Formula, Symmetry, Method, Remark, Magnetic moment [μB/atom]
rhombohedral Co2IrSn, "R-3m, rhombohedral", r2SCAN meta-GGA, the magnetic order is undecided, 0.96